Calculated properties

compound, case, method, remark, "removal energy (at the easiest site found, with any ligands taken from the surface) [eV]"
"Si0.5Ge0.5(100)-(2×1), initially with one H on each dimer atom, in which 1.6 H per nm² have been swapped for Cl", "removal of one surface atom as SiCl(g), A = 1.23 nm² per surface cell", r2SCAN+rVV10, not checked against measurements; an upper bound; one random arrangement of the alloy, 5.77